Calculated properties

compound	space group	system	theory	remark	result	lab value
Cd3Tb (0001) surface	P63/mmc, No. 194	-	r2SCAN	-	surface energy σ 0.88 J/m2	-
MoIrSi	Pnma	-	r2SCAN	-	maximum local magnetic moment 0.61 μ_B; magnetisation μ_0M 0.00 T; magnitude of the spin polarisation P at the Fermi energy 0.00 %; E(lowest non-FM order) − E(FM) -10 meV per magnetic atom	-
ZnCaSi	P-6m2, No. 187	-	r2SCAN	-	heat of formation -0.49 eV per atom	-
Pb3CuLa5	P63/mcm, No. 193	-	r2SCAN	-	maximum local magnetic moment 0.31 μ_B; magnetisation μ_0M 0.08 T; magnitude of the spin polarisation P at the Fermi energy 64 %; E(lowest non-FM order) − E(FM) 11 meV per magnetic atom	-
Cd5OS4	I-4m2, No. 119	-	HSE06	-	magnetization M 0.00 μ_B/atom	-
Cu4Rh	R-3m, No. 166	-	r2SCAN	-	V/N 12.1 Å^3/atom	-
Pt6ScSb (113) surface	P4/mmm, No. 123	-	r2SCAN+rVV10	-	work function Φ 4.94 eV	-
Bi2BaF8	C2/m, No. 12	neutral Bi vacancy, Bi-rich	r2SCAN+rVV10	-	formation enthalpy 9.26 eV	-
half-Heusler TiFeTe	-	-	r2SCAN+rVV10	no self-trapped carrier was found	self-trapped hole (STH) binding energy 0.00 eV	-
BiAu2Er5	I4/mcm, No. 140	-	r2SCAN+rVV10	-	V/N 25.5 Å^3/atom	-
Sr2Pd6Sb	C2/m	-	r2SCAN+rVV10	-	bulk modulus B 103 GPa	-
Be2C	Fm-3m	-	r2SCAN+rVV10	-	bulk modulus B 208 GPa	-
PdTeSe	P-3m1	-	optB86b-vdW	-	V/N 22.3 Å^3/atom	-
Ca2Ta2O7	Fd-3m	interstitial Al	r2SCAN, against HSE06's band edges	-	distance of the deepest charge transition level from the closer band edge 0.71 eV	-
Tl2CN2	P-1, No. 2	-	r2SCAN+rVV10	-	density ρ 7.56 g cm⁻³; formation energy with respect to competing phases 80 meV/atom; cohesive energy of the solid 4.33 eV per atom	-
MnZnO3	R-3, No. 148	-	r2SCAN+rVV10	-	CBM effective mass 2.36 m0	-
rock-salt BiLa	-	-	PBEsol	-	magnetization M 0.00 μ_B/atom	-
B2 InY (100) surface	-	-	r2SCAN	-	surface energy σ 1.23 J/m2	-
Sn7PtAg16Se16S8	Pm, No. 6	-	r2SCAN+rVV10	-	magnetization M 0.00 μ_B/atom	-
Sc3YO6 (30-1) surface	P21/m, No. 11	-	r2SCAN+rVV10	-	surface energy σ 1.42 J/m2	-
CoNi2	Immm	-	r2SCAN	-	maximum local magnetic moment 2.03 μ_B; magnetisation μ_0M 1.20 T; magnitude of the spin polarisation P at the Fermi energy 64 %; E(lowest non-FM order) − E(FM) 91 meV per magnetic atom	-
WGd2O6	P212121, No. 19	neutral W vacancy, W-rich	r2SCAN	-	formation enthalpy 13.94 eV	-
BiSn4In	C2/m, No. 12	-	r2SCAN	-	G 7 GPa; modulus of elasticity 19 GPa	-
CoW2B2 (112) surface	Immm, No. 71	-	r2SCAN	on (112), with the saddle 0.53 eV below the gas	ΔE‡_diss from H2(g) (r²SCAN) 0 eV	-
Al3Zr3C5	P63/mmc, No. 194	-	PBEsol	-	G 161 GPa; modulus of elasticity 382 GPa	shear modulus 157 GPa (ceramic), Young's modulus 374 GPa (ceramic)
zinc-blende GaN	F-43m	(110) surface	r2SCAN	-	ionisation energy 5.92 eV	GaN (P63mc): ionisation energy 7.5 eV (p-type; sum of electron affinity and band gap)
ScC	Pnma	dilute N solute	r2SCAN	-	enthalpy of solution of N substituting for C -1.78 eV; solution energy of N on the C site at saturation 1.68 eV; N_C defect relaxation volume ΔV_rel -2.3 Å3	-
CrYO3	Pnma, No. 62	temperature: 300	Boltzmann equation in PET-OMat, on a structure that the potential relaxed and DFT didn't	without scattering by spins	MLIP-BTE ⟨κ_lat⟩ at 300 K 7.09 W/m·K; maximum directional lattice thermal conductivity κ_lat at T = 300 K (BTE with MLIP force constants) 7.39 W/m·K; Boltzmann-transport lattice thermal conductivity κ_l along the poorest-conducting direction at 300 K from a machine-learned force field 6.93 W/m·K; anisotropy factor κ_lat(max)/κ_lat(min) at T = 300 K from the BTE with MLIP force constants 1.07; orientation-averaged phonon thermal conductivity at 300 K excluding phonon-isotope scattering (BTE with MLIP force constants) 7.11 W/m·K; a-axis lattice thermal conductivity at 300 K (BTE, machine-learned potential) 6.93 W/m·K	-
SnPdTb	Pnma, No. 62	-	r2SCAN	-	heat of formation -0.99 eV per atom	-
SnIn16Ti47	Cm, No. 8	-	r2SCAN	-	theoretical bandgap energy 0.00 eV	-
Ta2NiBa3O9	P-3m1, No. 164	neutral O vacancy	r2SCAN+U	-	change in total supercell magnetisation on introducing a vacancy 0.00 μ_B	-
Ge15TaTe8Se8	P1, No. 1	-	r2SCAN	-	maximum local magnetic moment 1.27 μ_B; magnetisation μ_0M 0.00 T; E(lowest non-FM order) − E(FM) -10 meV per magnetic atom	-